Simulation summary

Calculations on AgGaSeTe (space group P4mm) (on the lattice of InGaSeTe) with r²SCAN yield a mean Fermi velocity of 6.040 10⁵ m/s.
With GGA-PBEsol, we obtain for carbon dioxide (space group P3$_{1}$21) a calculated band gap of 6.08 eV.
Calculations on Cd1 S2 Zn1 (space group P3m1) with PET-OMAD-S+D3(BJ) (machine-learned potential) yield a bulk modulus of 71 GPa.
With GGA-PBE, we obtain for C1 Si7 (space group P3m1) a density of states within about 0.2 eV of the Fermi level of 0.098 states/eV per atom.